First-principles data

(101)-oriented BiZr2O2 surface [I4/mmm], d_slab = 7.1 Å by HSE06 → IP 2.7 eV
(100)-oriented VLaO4 surface [P4/nbm], d_slab = 8.6 Å by r2SCAN+rVV10 → IP 7.3 eV
(001)-oriented scheelite-type VScO4 surface [I4_1/a], d_slab = 10.6 Å by HISS → IP 9.6 eV
(100)-oriented SnBe2GeP4 surface [I-4], d_slab = 10.5 Å by r²SCAN (remark: doubtful: the cells may differ in a second way, such as a distortion that only some of them made, so their differences needn't come from the stated change) → IP 5.2 eV
(0001)-oriented ScNa3Br6 surface [P-31c], d_slab = 6.5 Å by r²SCAN → IP 6.7 eV
(100)-oriented ZnAcPO surface [P4/nmm], d_slab = 10.2 Å by r²SCAN → IP 3.9 eV
ZrS3 [P21/m], sheet, 1 layer by r2SCAN+D3(BJ)-ATM → IP 6.3 eV
HfO2, (110) film, about 11 Å thick by HSE06 → IP 6.6 eV
(001)-oriented Ra2GeO4 surface [I4/mmm], d_slab = 20.0 Å by r²SCAN → IP 2.8 eV
(10-10)-oriented Pb3MgS4 surface [R-3m], d_slab = 3.5 Å by r²SCAN → IP 4.5 eV
MgTeMoO6 [P2_12_12], isolated sheet, thickness of 2 layers by EV93 → IP 7.4 eV
(110)-oriented LaOH surface [F-43m], d_slab = 11.9 Å by vdW-DF-cx → IP 4.5 eV
(101)-oriented OsK2O2Cl4 surface [I4/mmm], d_slab = 16.3 Å by HSE06 → IP 7.2 eV
(100)-oriented Zr3Ca2O8 surface [C2/m], d_slab = 15.7 Å by LDA → IP 4.4 eV
(11-20)-oriented Ca3N2 surface [P-3m1], d_slab = 5.8 Å by r2SCAN+rVV10 → IP 3.0 eV
(100)-oriented BiSr4Te2Br surface [I4/mmm], d_slab = 13.2 Å by HSE06 → IP 4.0 eV